Calculated properties

Rh2InSn3 (Fmm2); DFT-r2SCAN (remark: doubtful); ΔE<sub>mix</sub> vs. I4/mcm RhSn<sub>2</sub> and I4/mcm RhIn<sub>2</sub> -3.663 meV per atom